Simulation summary

Formula; Symmetry; System; Functional; Remark; Result; expt.
Cu3TaTe3Se; R3m; temperature: 300; Boltzmann equation in PET-MAD, on a structure that the potential relaxed and DFT didn't; -; "κ_C/(κ_P + κ_C) at 300 K (phonon BTE, ML potential) 1.12 %; four-phonon scattering fraction for heat-carrying phonons at 300 K (BTE, MLIP) 10.7 %; phonon mean free path at which the normalized cumulative κ_L reaches 0.5 (BTE with an MLFF, T = 300 K) 121.3 nm; BTE-calculated a-axis lattice thermal conductivity κ_L at T = 300 K using a machine learning potential (MLP) 5.07 W/(m·K); κ_L along b at 300 K (BTE, MLIP) 5.07 W/(m·K); c-axis phonon thermal conductivity κ_ph at T = 300 K (Boltzmann transport equation, MLFF) 5.64 W/(m·K)"; -
CaAl2O4; P21; -; r2SCAN; -; B_0 86 GPa; -
HgGa2Si4Se2; P6_3/mmc; -; r2SCAN+rVV10; -; enthalpy of formation -0.27 eV per atom; -
InGa5Hf9N9S3Cl3; P-3; -; r2SCAN+rVV10; -; enthalpy of formation -1.63 eV per atom; -
Pb2SnGeTe4; Cm; -; HSE06; -; enthalpy of formation -0.30 eV per atom; -
BeO; P42/mnm; -; r2SCAN; -; "theoretical density 2.92 g/cm3; E_coh 6.28 eV per atom"; "density 2.69 g/cm³ (β, tetragonal, theoretical density, high-temperature phase); BeO (P63mc): cohesive energy 1172 kJ/mol (heats of formation)"
BaZn3O4; Cmcm; -; r2SCAN; -; "theoretical density 6.46 g/cm3; E_coh 4.14 eV per atom"; -
KPb4V3O12; P6_3; -; r2SCAN+U; -; "G 23 GPa; Young's modulus (Y) 58 GPa"; -
Tl2GaGe2Si2BO12; I-4; (101) surface; r2SCAN; perhaps lowered by a distortion; surface energy 0.99 J/m^2; -
CdSeS; P2_13; temperature: 300; derived from AMSET without the carriers' screening of phonons (r2SCAN's bands fitted to HSE06's, with spin-orbit coupling), and from the phonons' Boltzmann equation (r2SCAN+rVV10); -; figure of merit zT at 600 K and optimal hole doping, with κ_l scaled from its 300 K value 0.67; -
VW2Si6; I4/mmm; (107) surface; r2SCAN; -; work function Φ 4.62 eV; -
GdRuZnB6; Pbam; temperature: 300; Boltzmann equation in r2SCAN; -; "mean relative phonon linewidth at 300 K (BTE, r2SCAN) 0.86 %; fraction of the phonon thermal conductivity carried by interband tunneling at 300 K (r2SCAN BTE) 6.05 %"; -
CsBa2Pd2Si15; F-43m; -; r2SCANh; -; "theoretical density 4.05 g/cm3; E_compound − E_competing phases 100 meV/atom"; -
wurtzite GaSb; P63mc; (10-10) surface; r2SCAN; -; ionization potential 4.64 eV; GaSb (F-43m): ionisation energy 4.71 eV (photothreshold)
As2O2S; Pc; -; HSE06; -; calculated minimum direct band gap 3.33 eV; -
Sn2As3P; Imm2; (103) surface; r2SCAN; may be polar; surface energy 0.42 J/m^2; -
HfZr5C6; C2/m; -; phonons alone in r2SCAN, at 300 K; -; electron MFP at 300 K from r²SCAN 20.9 nm; -
TlAl2As3; Cc; -; r2SCAN+rVV10; -; "G 36 GPa; Young's modulus (Y) 92 GPa"; -
BeGa2ThN4; P3_121; -; r2SCAN; -; B_0 178 GPa; -
gallium mononitride; R3m; -; G0W0 with spin-orbit coupling; -; calculated E_gap 3.41 eV; GaN (phase not stated): band gap 3.4 eV (direct, approximate)
ScTiOs2; Fm-3m; (221) surface; PBEsol; -; surface energy 2.87 J/m^2; -
Al5AsP4; I-4; -; HSE06; -; enthalpy of formation -0.71 eV per atom; -
BiSb2Te; R3m; -; r2SCAN+rVV10; -; magnetic moment per atom 0.00 μB/atom; -
Hf2AlN MAX phase; -; -; r2SCAN; -; V/N 15.6 Å³ per atom; -